DFT results

monoclinic La₂N₃Zn₂ (space group #12)
functional: DFT (r2SCAN)
free-carrier plasma energy without interband screening: 2.85 eV
minimum unscreened plasma energy over polarizations: 1.43 eV
first (lowest) plasmon energy: 12.47 eV
interband threshold energy Eib: 1.11 eV
solar-weighted absorptance of an optically thick sample: 68 %
visible transmittance T_vis at a film thickness of 10 nm: 60 %

Sc6In2O (space group Fm-3m)
functional: DFT (r2SCAN)
O 2p PDOS per atom integrated over occupied states: 5.0
normalized first moment of the occupied O 2p projected density of states about EF: -6.62 eV

tetragonal CaFeIrP₂ (space group #119)
functional: DFT (r2SCAN)
(ρλ)_max (worst transport axis): 24.8 ×10⁻¹⁶ Ω m²

triclinic C₂O₆PtYb (space group #2)
functional: DFT (r2SCAN)
spin polarization P at the Fermi energy: -100 %

orthorhombic O₅RbRuSr₂ (space group #71)
functional: r²SCAN shifted to the HSE06 gap
refractive index for 589 nm light polarised parallel to the a-axis: 2.49
refractive index along the b axis at 589 nm: 2.21
index of refraction along c at a wavelength of 589 nm: 2.31

monoclinic HfSi₄Ti₃ (space group #6)
functional: DFT (r2SCAN)
real relative permittivity (n² − k²) at 633 nm: 2.3
imaginary part of the dielectric function at 633 nm: 18

cubic AlFeIrV (space group #216)
functional: DFT (r2SCAN)
lightness (L*): 78
color coordinate a*: 3
b* coordinate in CIELAB colour space: -2
C*ab: 4

triclinic Cl₈Li₂PbRu (space group #2)
functional: r²SCAN+rVV10
conduction-band effective mass: 5.40 m_e

monoclinic As₅LaY₄ (space group #12)
functional: r²SCAN+rVV10
free-carrier plasma energy without interband screening: 1.54 eV
first (lowest) plasmon energy: 10.85 eV
solar-weighted absorptance of an optically thick sample: 63 %
visible transmittance T_vis at a film thickness of 10 nm: 42 %
hyperbolic spectral bandwidth Δ(ħω): 0.00 eV
average interband dielectric loss factor ε″ over the 800–2500 nm band: 7.1

triclinic B₇Cl₇Pr₈ (space group #2)
functional: DFT (r2SCAN)
remark: 4f levels left out
computed band gap: 0.00 eV

C8H6Br4 (space group P-1)
functional: r²SCAN+rVV10
C45: -0.3 GPa
C46: 0.6 GPa
C56: 0.4 GPa

tetragonal GaNi₄Sc₂Si₃ (space group #115)
functional: DFT (r2SCAN)
Drude plasma frequency: 4.75 eV
vF,rms: 4.68 ×10⁵ m/s
ρλ: 10.6 ×10⁻¹⁶ Ω m²
ħω_p,min: 3.86 eV
ħω_p (max): 5.14 eV
best-axis ρλ: 8.90 ×10⁻¹⁶ Ω m²